* Nb$_{4}$N$_{5}$ (I4/m), under biaxial strain of +0.8% in the (001) plane: PET-MAD-S 1.6 (machine-learned potential) elastic strain energy 2.357 meV atom⁻¹, mean in-plane normal stress in the tension-positive convention 4.045 GPa
* InGaO$_{3}$ II, +1.5% [0001]/[11$\bar{2}$0] shear strain: r2SCAN+D4 elastic strain energy 0.826 meV atom⁻¹, shearing stress 1.544 GPa
* Ag$_{2}$Au$_{2}$SnPbO$_{4}$ (C2), under biaxial strain of +0.5% in the (001) plane: GGA-PBEsol elastic strain energy 0.177 meV atom⁻¹, mean in-plane normal stress in the tension-positive convention 0.338 GPa
* Ca$_{2}$NI (P6$_{3}$/mmc), under biaxial strain of +3% in the (10$\bar{1}$0) plane, other dimensions fixed: LDA elastic strain energy 16.03 meV atom⁻¹, mean in-plane normal stress in the tension-positive convention 3.701 GPa
* Rh$_{4}$AgLi (Pmmm), +3.6% [010]/[001] shear strain: MACE-MPA-0 (machine-learned potential) elastic strain energy 4.205 meV atom⁻¹, shearing stress 2.610 GPa
* GaAl$_{4}$P$_{2}$As$_{3}$ (I$\bar{4}$m2), ε = +1.5% along [110], all other strain components zero: GFN1-xTB (tight binding) elastic strain energy 1.437 meV atom⁻¹, uniaxial stress (tension positive) 1.404 GPa
* K$_{2}$Te (Fm$\bar{3}$m), uniaxial strain ∥ [001]: +4.5%: SCAN elastic strain energy 4.343 meV atom⁻¹, uniaxial stress (tension positive) 0.890 GPa
* Zn$_{4}$SSe$_{3}$ (I$\bar{4}$2m), uniaxial strain ∥ [001]: +1%: r²SCAN elastic strain energy 0.368 meV atom⁻¹, uniaxial stress (tension positive) 0.544 GPa
* zircon-type BiVO$_{4}$, under biaxial strain of +1.5% in the (001) plane: vdW-DF-cx elastic strain energy 3.576 meV atom⁻¹, mean in-plane normal stress in the tension-positive convention 2.521 GPa
* alpha-V2O5 (Pmmn), +4.5% uniaxial strain along [010]: r²SCAN elastic strain energy 8.970 meV atom⁻¹, uniaxial stress (tension positive) 5.084 GPa
* Sr$_{4}$SbTe$_{2}$Cl (I4/mmm), under biaxial strain of -2.4% in the (100) plane: r²SCAN elastic strain energy 11.21 meV atom⁻¹, mean in-plane normal stress in the tension-positive convention -2.205 GPa
* zinc blende SnGe, under biaxial strain of -2.25% in the (110) plane: PET-MAD-S 1.6 (machine-learned potential) elastic strain energy 8.463 meV atom⁻¹, mean in-plane normal stress in the tension-positive convention -2.172 GPa